| Compound | Case | Theory | Remark | Log10 of the reaction probability per collision (400 °C) |
|---|---|---|---|---|
| bare Ru(0001) surface | reaction MoO2Cl2 → MoO2Cl* + Cl* at a full inhibitor layer of acetylacetone (enol) (bound by Hacac → C5H7O2* + ½ H2; 2.5 per nm²), less one molecule per cell,, supercell area 1.57 nm², p_gas = 10 Pa | transition-state theory on optB88-vdW//r2SCAN+rVV10 | not checked against measurements; an upper limit; with estimated vibrations | 0.0 |